First-principles data

| Crystal | Functional | Phononic thermal conductivity κph parallel to the crystallographic a axis at 300 K from the BTE at the r2SCAN level [W/(m K)] | Phonon thermal conductivity along b at 300 K from r²SCAN Boltzmann transport calculations [W/(m K)] | Lattice thermal conductivity along the c axis at 300 K (BTE, r2SCAN) [W/(m K)] | κ-weighted median phonon MFP (r2SCAN, BTE, 300 K) [nm] | Directionally averaged lattice thermal conductivity κl at 300 K for a monoisotopic composition (Peierls–Boltzmann equation, r2SCAN) [W/(m K)] | Four-phonon scattering fraction for heat-carrying modes at 300 K from the Boltzmann transport equation with r2SCAN [%] |
|---|---|---|---|---|---|---|---|
| normal spinel MgIn2S4 | r2SCAN+rVV10 | 7.03 | 7.03 | 7.03 | 140.2 | 7.05 | 8.2 |